Calculated properties

LAK gives a (11-20)-oriented surface of rhombohedral Mg2AsCl (R3m) (thickness t = 4.4 Å) a theoretical smallest valence-to-conduction band gap at the same k-point of 2.284 eV.
PET-OMAD-S (machine-learned potential) predicts that cubic ordered Ta3Sn0.25Ge0.25Si0.5 (Fm-3) has a G_VRH of 82.67 GPa, a Hill Young's modulus EH of 216.2 GPa, a highest zone-center phonon frequency of the computed cell of 256.5 cm-1, an energy of mixing ΔE_mix (reference states: Ta6GeSi and Ta6SnSi, both in space group Pm-3) of -3.333 meV per atom, a Hill-averaged Poisson ratio of 0.308 and a polycrystalline longitudinal elastic wave velocity vl of 4.471 km/s.
PET-OMat-S (machine-learned potential) gives a neutral germanium vacancy (site 1 of 5) in trigonal Ge5Si7 (P3m1) (Si-rich environment, 36 atoms per supercell) an E_f of 2.49 eV.
PBEsol gives a neutral gallium vacancy in cubic ordered Ga0.25Al0.75N (P-43m) (32 atoms per supercell) a total magnetization of the cell of 3 Bohr magnetons and a largest atomic spin magnetic moment of 0.420 Bohr magnetons.
r2SCAN gives Sc substituting for Mo in TaMoSe3Te (P3m1) (1 in 4) (remark: doubtful: it includes the strain energy of another functional's geometry) an energy of substitution of -0.58 eV.
LDA predicts that oxygen on the nitrogen site in trigonal NbW2C2N (P3m1) (1 out of 4) has a cell length a of 2.903 Å, a unit-cell parameter c of 8.518 Å, a mean distance between the dopant and its 6 nearest neighbours of 2.224 Å and a change in cell volume per atom of 0.226 %.
EAM (force field) predicts that trigonal Ni-Cu-Al compound NiCuAl3 (P-3m1) has an elastic stiffness constant C44 of 18.12 GPa, a Hill-averaged Poisson ratio of 0.443, a polycrystalline longitudinal elastic wave velocity vl of 4.876 km/s, an aggregate shear-wave velocity VS of 1.564 km/s and a θD^el of 211.0 K.
PBEsol gives the (11-20) surface of In2Al3P3As2 (R3m) (4.0 Å film) an ionization potential (IP) of 5.64 eV.
LDA gives a (110)-oriented surface of B3 AlP (thickness t = 7.7 Å) a surface energy σ of 1.07 J m⁻².
PBE gives a (001)-oriented surface of MnP-type PdGe (thickness t = 12.7 Å) a work function of 4.46 eV.
r2SCAN predicts that V substituting for Ti (4-fold site) in ZrTiO4 (Cm) (16.7% V) has a total magnetization of the cell of 1 Bohr magnetons and a largest atomic spin magnetic moment of 0.953 Bohr magnetons.
SevenNet-l3i5 (machine-learned potential) gives orthorhombic ordered Hg0.75Zn0.25S (Amm2) a highest zone-center phonon frequency of the computed cell of 284.5 cm-1.
HSE06@PBE predicts that 4H-ZnSe (P6_3mc) has a theoretical band-gap energy of 2.34 eV. When ZnSe (F-43m) is measured, the band gap is 2.58 eV (298 K).
PBEsol gives monoclinic Co-Cu compound Co3Cu2 (C2/m) a cell volume per atom of 10.8 Å³/atom.
r2SCAN predicts that a (100)-oriented surface of monoclinic scandium aluminum nitride Sc5AlN6 (C2/m) (thickness t = 13.2 Å) has an ionization potential (IP) of 3.44 eV.
r2SCAN predicts that a (110) film of AlN (about 9 Å thick, with Ga for the outermost Al) has a conduction band minimum below the vacuum level of 4.10 eV.
r2SCAN predicts that a (010)-oriented surface of monoclinic ordered PtS0.5SeTe0.5 (Cm) (thickness t = 5.7 Å) has a density of states within about 0.2 eV of the Fermi energy of 0.401 states/eV per atom.
PBE+D3(BJ) gives the (11-20) surface of Ga2AuBi3 (P6/mmm) (8.2 Å film) (remark: doubtful) a density of states within about 0.2 eV of the Fermi energy of 0.385 states/eV per atom.
LDA gives a (110)-oriented surface of tetragonal sodium silver chloride NaAgCl2 (P4/mmm) (thickness t = 11.0 Å) an ionization potential (IP) of 5.30 eV.
HSE06 predicts that rhombohedral ordered AlP0.25As0.25Sb0.5 (R3m) has a theoretical band-gap energy of 1.11 eV.
PBE gives rhombohedral ordered Ga0.5Sc0.5N (R3m) (remark: doubtful: it includes the strain energy of another functional's geometry) a formation enthalpy of -0.96 eV per atom.
PBE predicts that triclinic Al2Ga4P3As3 (P1) has an effective mass of electrons of 0.10 m_0.
PBEsol gives a neutral tin vacancy (next to 4 Au and 2 Cu) in monoclinic Au-Cu-Sn compound Au5CuSn6 (C2/m) (36-atom simulation cell, with respect to the elemental phases) an E_f of 1.47 eV.
r2SCAN+D3(BJ) predicts that CdAsSe3 (R-3) has a bulk modulus K of 28 GPa.